formula  symmetry  functional  ΔEf [eV atom⁻¹]
TlSbSiO6  P-31c  r²SCAN  -1.77
Rb2TlI3  P-3m1  r²SCAN  -1.38
IrSnAs  Pmn21  LDA  -0.33
BaFe4As12  Im-3  r²SCAN  -0.25
AgScSe2  R-3m  r2SCAN+rVV10  -1.24
Ba3SnN  P4/mmm  r²SCAN  -0.68
Th2O2NF  P-4m2  HSE  -3.47
CaLa5Sn2  I4/mmm  r²SCAN  -0.52